When Bi at the Σ9 (221)[1-10] symmetric tilt grain boundary in fcc Al (substituting on the most compressed Al site, one solute atom per 0.96 nm²) is calculated with r2SCAN (remark: this method missed its lab check), the segregation energy from a substitutional site in bulk Al (negative if bound) is -0.09 eV.